Computed values

## rhenium(VII) oxide (Re₂O₇) [P2₁/m, No. 11]
r2SCAN meta-GGA results
density: 5.87 g/cm³
energy above competing phases: 35 meV/atom
cohesive energy: 5.49 eV/atom
measured: Re2O7 (P212121): density 6.103 g/cm³ (298 K); Re2O7 (rhombic, P212121): cohesive energy 5.2299 eV per atom (0 K)

## Ba₃₂Ga₁₂O [P1, No. 1]
r2SCAN meta-GGA results
density: 4.51 g/cm³
energy above competing phases: 15 meV/atom
cohesive energy: 2.65 eV/atom
states at Fermi level: 0.55 per eV per atom

## Ca₁₇CuMo₆O₃₅F [P1, No. 1]
r2SCAN meta-GGA results
density: 3.81 g/cm³
energy above competing phases: 31 meV/atom
cohesive energy: 5.75 eV/atom

## GeNb₃N₄ [P-3m1, No. 164]
r2SCAN meta-GGA results
density: 7.61 g/cm³
energy above competing phases: 381 meV/atom
cohesive energy: 5.98 eV/atom
states at Fermi level: 0.36 per eV per atom

## Ba₁₆W₇PoO₄₀ [Cm, No. 8]
HSE06 hybrid DFT results
density: 7.25 g/cm³

## orthorhombic lutetium fluoride
r2SCAN meta-GGA results
density: 8.31 g/cm³
energy above competing phases: -1005 meV/atom
cohesive energy: 6.13 eV/atom
measured: density 8.3 g/cm³ (orthorhombic, 298 K)

## W₄Si₈N₁₆F [P6₃/mmc, No. 194]
r2SCAN meta-GGA results
density: 6.50 g/cm³
energy above competing phases: 67 meV/atom
cohesive energy: 6.17 eV/atom
states at Fermi level: 0.10 per eV per atom

## Lu₃InCr₆O₂₄ [C2, No. 5]
r2SCAN meta-GGA results
density: 4.91 g/cm³
energy above competing phases: 20 meV/atom
cohesive energy: 5.33 eV/atom

## Li₂InGaSi₂Te₂Se₆ [P1, No. 1]
r²SCAN+rVV10 results
density: 4.44 g/cm³
energy above competing phases: 29 meV/atom
cohesive energy: 3.54 eV/atom

## Zr₁₂Sn₂TcSiO₃₂ [P1, No. 1]
r2SCAN meta-GGA results
density: 5.88 g/cm³
energy above competing phases: 73 meV/atom
cohesive energy: 6.95 eV/atom

## RaAg₂GeS₄ [I222, No. 23]
r²SCAN+rVV10 results
density: 5.51 g/cm³
energy above competing phases: -28 meV/atom
cohesive energy: 3.96 eV/atom

## ScAg3Hg2 [P-62m]
r2SCAN meta-GGA results
density: 11.14 g/cm³
cohesive energy: 2.43 eV/atom
states at Fermi level: 0.341 per eV per atom

## MoSiO₅ [P2₁2₁2₁, No. 19]
r²SCAN+U+rVV10 results
density: 3.52 g/cm³
energy above competing phases: 105 meV/atom

## Ba₆Ti₄Nb₄O₁₉ [Amm2, No. 38]
r2SCAN meta-GGA results
density: 6.20 g/cm³
energy above competing phases: 38 meV/atom
cohesive energy: 6.48 eV/atom
states at Fermi level: 0.13 per eV per atom

## Ca₃SiO [P6₃/mmc, No. 194]
r²SCAN+rVV10 results
density: 2.12 g/cm³
energy above competing phases: 278 meV/atom
cohesive energy: 4.26 eV/atom

## Ni₂GeSi [Pmmn, No. 59]
r2SCAN meta-GGA results
density: 7.45 g/cm³
energy above competing phases: 132 meV/atom
cohesive energy: 4.73 eV/atom
states at Fermi level: 0.29 per eV per atom

## CuMg₂BS₄ [Pmn2₁, No. 31]
r2SCAN meta-GGA results
density: 2.87 g/cm³
energy above competing phases: 68 meV/atom
cohesive energy: 4.16 eV/atom

## LaAc₂GaN₃ [P2₁, No. 4]
r2SCAN meta-GGA results
density: 8.35 g/cm³
energy above competing phases: 17 meV/atom
cohesive energy: 5.27 eV/atom
states at Fermi level: 0.06 per eV per atom

## zincblende indium arsenide
r²SCAN+rVV10 results
density: 5.60 g/cm³
energy above competing phases: -274 meV/atom
cohesive energy: 3.21 eV/atom
measured: density 5.67 g/cm³ (cubic, 298 K), cohesive energy 549 kJ/mol, or 2.85 eV per atom (zinc blende)

## Ti₅Re₂₁Si₃ [R3m, No. 160]
r2SCAN meta-GGA results
density: 16.35 g/cm³
energy above competing phases: 31 meV/atom
cohesive energy: 7.07 eV/atom
states at Fermi level: 0.50 per eV per atom

## Lu₂Y₂C₃ [I2₁3, No. 199]
r²SCAN+rVV10 results
density: 8.14 g/cm³
energy above competing phases: 33 meV/atom
cohesive energy: 6.32 eV/atom

## Sr₂PdSe [R-3m, No. 166]
r2SCAN meta-GGA results
density: 4.92 g/cm³
energy above competing phases: 133 meV/atom
cohesive energy: 3.91 eV/atom

## YRu₂As₂ [I4/mmm, No. 139]
r2SCAN meta-GGA results
density: 8.39 g/cm³
cohesive energy: 5.28 eV/atom
states at Fermi level: 0.406 per eV per atom

## h-ScRuSi
DFT (PBEsol) results
density: 6.40 g/cm³
energy above competing phases: -98 meV/atom
states at Fermi level: 0.29 per eV per atom

## rubidium lead trichloride (RbPbCl₃) [Pnma, No. 62]
r²SCAN+rVV10 results
density: 4.09 g/cm³
energy above competing phases: 27 meV/atom
cohesive energy: 3.37 eV/atom

## K₁₅Al₁₇Se₃₂ [P1, No. 1]
r2SCAN meta-GGA results
density: 3.52 g/cm³
energy above competing phases: 50 meV/atom
cohesive energy: 3.69 eV/atom

## ZnGaSbTe [Pmn2₁, No. 31]
r²SCAN+rVV10 results
density: 5.63 g/cm³
energy above competing phases: 25 meV/atom
cohesive energy: 2.85 eV/atom

## Hf₂Ru₅Ga₂ [P3m1, No. 156]
r2SCAN meta-GGA results
density: 12.31 g/cm³
energy above competing phases: 99 meV/atom
cohesive energy: 6.03 eV/atom
states at Fermi level: 0.42 per eV per atom

## K5AgPb3I12 [Pm]
HSEsol results
density: 4.11 g/cm³
energy above competing phases: 20 meV/atom

## SrHfN₂ [P4/nmm, No. 129]
r2SCAN meta-GGA results
density: 7.32 g/cm³
energy above competing phases: -92 meV/atom
cohesive energy: 6.07 eV/atom

## BiTeSe₄ [P2/m, No. 10]
optB86b-vdW results
density: 6.56 g/cm³
energy above competing phases: 86 meV/atom
states at Fermi level: 0.49 per eV per atom

## Hg₃Ga₂Sn₆I₁₄Br₂Cl₈ [P-1, No. 2]
r2SCAN meta-GGA results
density: 4.41 g/cm³
energy above competing phases: 25 meV/atom
cohesive energy: 2.37 eV/atom